Calculated properties

[r2SCAN+rVV10 with HSE06 band edges] rhombohedral KNdS2(10-14) grown on cubic BaSnO3(110) (remark: 4f levels left out): ΔEv (KNdS2 relative to BaSnO3) = 2.14 eV, ΔEc (KNdS2 relative to BaSnO3) = 2.63 eV
[r2SCAN+rVV10] monolayer ZrS2 in contact with Cu(110): work of adhesion W_adh for rigid separation = 1.31 J m-2, interface distance d = 1.99 Å, work function Φ of the contact = 4.51 eV, vacuum level (VL) shift due to the added sheet = 0.730 eV